{"formula": "orthorhombic Pt5Zn3", "sg": "Cmmm, orthorhombic", "case": "under uniaxial strain of -1% in the [001] direction", "xc": "WC", "calculated electronic band gap [eV]": 0.0}
{"formula": "hexagonal CoPtCu6", "sg": "P-6m2, hexagonal", "xc": "HSE06 hybrid DFT", "calculated electronic band gap [eV]": 0.0}
{"formula": "beta-zinc pyrovanadate", "case": "shear strain of +3.6% between the [010] and [100] directions", "xc": "DFT (PBEsol)", "remark": "doubtful: it relaxed to a cell whose proportions differ from the given one's by over 8%", "calculated electronic band gap [eV]": 1.9}
{"formula": "rhombohedral Cd5SSeTe3", "sg": "R3m, rhombohedral", "case": "R3m atomic arrangement with 21% mixed pairs", "xc": "r2SCAN meta-GGA", "calculated electronic band gap [eV]": 0.6}
{"formula": "In4SnSb2Se", "sg": "I-42m", "xc": "DFT (PBEsol)", "calculated electronic band gap [eV]": 0.0}
{"formula": "MgZnSe2", "sg": "R3m", "xc": "DFT (PBEsol)", "calculated electronic band gap [eV]": 1.6}
{"formula": "orthorhombic TaRh", "sg": "Pmma, orthorhombic", "xc": "SCAN", "calculated electronic band gap [eV]": 0.0, "experiment": "TaRh (phase not stated): band gap = 0 eV (a metal, no gap)"}
{"formula": "L10 NiFe", "sg": "P4/mmm, tetragonal", "xc": "rev-vdW-DF2+SOC", "calculated electronic band gap [eV]": 0.0}